Simulation summary

CoNi3 (100) (space group Imm2, no. 44), thickness t = 4.9 Å by hybrid DFT (HSE06) (remark: doubtful: the run may have ended in a false, metastable or unconverged electronic or spin state) -> density of states within about 0.2 eV of the Fermi level 0.168 states/eV per atom, spin polarisation near the Fermi level 18.77 %, largest spin moment on one atom 2.193 μB
Nb4GeSe8 (001) (space group F-43m, no. 216), thickness t = 15.6 Å by DFT (r2SCAN) -> mean distance to the nearest neighbour 2.495 Å, distance between the film's outermost nuclei 13.56 Å, shortest distance between two atoms 2.452 Å
SrPdZnGe2 (space group I-4m2, no. 119), point defect He(i)⁰, 25 atoms per supercell, pure elements as reference by SevenNet-l3i5 (machine-learned potential) -> formation energy 0.49 eV
RhCo2Pt (100) (space group I-4m2, no. 119), thickness t = 3.7 Å by HISS -> work function 4.52 eV
WMo3Se6Te2 (space group Cm), Bi substituting for Se (site 1 of 3), 1 in 12 by rVV10 -> substitution energy 1.97 eV
Mo3VSe8 (space group Pmm2, no. 25), point defect S(Se) (site 2 of 4), dopant: S, 3.12% by BEEF-vdW -> density of states within about 0.4 eV of the Fermi level 0.361 states/eV per atom
diindium pentatelluride (space group C2/m, no. 12) by r2SCAN+D3(BJ) -> electron effective mass 0.31 m_e
Ti2VC3 (100) (space group I4/mmm, no. 139), thickness t = 7.5 Å by MGGAC -> density of states within about 0.2 eV of the Fermi level 0.325 states/eV per atom
Ir2SbAsTe2 (space group P21) by hybrid DFT (HSE06) -> computed band gap 1.19 eV
Mo3Rh5 (space group Amm2, no. 38), point defect V(Rh)⁰ (site 1 of 3), supercell size: 32 atoms by DFT (r2SCAN) -> density of states within about 0.4 eV of the Fermi level 0.805 states/eV per atom
YFeF6 (space group C2/m, no. 12) by HISS -> computed band gap 6.36 eV
TiCuAl (space group I4mm, no. 107) by DFT (r2SCAN) -> lattice constant a 2.845 Å, lattice constant c 10.58 Å
Mg2CrCo3S8 (space group R-3m), neutral S-on-Mg antisite, 28-atom cell, from the pure elements by PET-OMat-S (machine-learned potential) (remark: not the ground state) -> formation energy 3.48 eV
La6IrCo (space group P-1, no. 2) by DFT-PBEsol -> density of states within about 0.4 eV of the Fermi level 1.151 states/eV per atom
YNbSi (100) (space group P4/nmm, no. 129), thickness t = 11.9 Å by SOGGA -> work function 3.60 eV
La6In2Al (space group P31m, no. 157), point defect V(In)⁰, supercell size: 27 atoms by SOGGA -> density of states within about 0.4 eV of the Fermi level 1.266 states/eV per atom
Ga6PSb4As (space group C2, no. 5) by PBE0-1/3 -> energy of mixing from Ga6PAs5 and Ga6PSb5 in the C2 structure 9.132 meV/atom
K2AlH5 (space group P4/mmm, no. 123), point defect Sn(Al), sublattice concentration 1/4 by DFT-PBEsol (remark: doubtful: the moment doesn't fit the electron count, so bands are partly filled on this k-mesh) -> net spin moment of the cell 0.556 μB, largest spin moment on one atom 0.054 μB
double perovskite Sr2CoNbO6 (space group Fm-3m, no. 225), point defect La(Sr), sublattice concentration 1/8 by DFT (r2SCAN) (remark: doubtful: the cells may be in different spin or electronic states, so their differences needn't come from the stated change) -> net spin moment of the cell 15 μB
Ti3Cr2C2N3 (space group R-3m, no. 166), point defect V(Cr)⁰, supercell size: 40 atoms by r2SCAN+rVV10 -> density of states within about 0.4 eV of the Fermi level 0.280 states/eV per atom, spin polarisation near the Fermi level 30.58 %, net spin moment of the cell 17.4 μB, largest spin moment on one atom 2.395 μB
SnTe3 (100) (space group P4/nmm, no. 129), thickness t = 4.4 Å by DFT (r2SCAN) -> surface energy 0.23 J/m2
MoAl (space group Fd-3m, no. 227) by DFT (r2SCAN) -> volume 14.9 Å³/atom
ScSeCl (space group Pmmn), sheet, 3 layers by HSE06+D3 -> computed smallest direct gap 2.467 eV, hole mass (harmonic mean over directions) 0.357 m_e
LaRu4Cu3O12 (space group Im-3), N substituting for O, 1 in 24 by DFT-PBEsol -> substitution energy 1.94 eV